Task: estimate the r²SCAN result for yttrium zirconate (Ama2, no. 40).
Answer: formation energy per atom -3.79 eV per atom
Measurements on Y2Zr2O7 (Fm-3m) find a formation enthalpy of -985.18 kcal/mol (298 K).

Task: estimate the r²SCAN result for CsRb8AuO (Cmcm, no. 63).
Answer: formation energy per atom -0.32 eV per atom

Task: estimate the r²SCAN result for Zr5NbN5H2 (P63mc, no. 186).
Answer: formation energy per atom -1.49 eV per atom

Q: What does r²SCAN give for Mo2AlGe3 (C2, no. 5)?
A: The formation energy per atom is -0.14 eV per atom.